Computed values

DFT (LDA) predicts that InCa (space group Pm$\bar{3}$m) (cell parameters taken from CaLi) has a bulk modulus B of 27 GPa. r2SCAN+D3(BJ) predicts that C$_{22}$H$_{32}$Se$_{4}$ (space group P$\bar{1}$) has a bulk modulus B of 11 GPa. PET-MAD-S 1.6 (machine-learned potential) gives W8Pt (space group I4/mmm) a bulk modulus B of 255 GPa. DFT (r2SCAN) predicts that Zn$_{3}$Ga$_{2}$RuLu$_{3}$ (space group P$\bar{6}$2m) has a bulk modulus B of 91 GPa. DFT-PBEsol gives In$_{2}$AlMnSr (space group P4/mmm) (remark: not the ground state; doubtful) a bulk modulus B of 67 GPa. rev-vdW-DF2 gives ZrSeHBr (space group R3m) a bulk modulus B of 42 GPa. MACE-MPA-0 (machine-learned potential) predicts that Zr5Ge (space group P-62m) has a bulk modulus B of 107 GPa. SevenNet-l3i5 (machine-learned potential) predicts that Sn$_{2}$Cu$_{2}$AuNi$_{3}$ (space group Amm2) has a bulk modulus B of 130 GPa.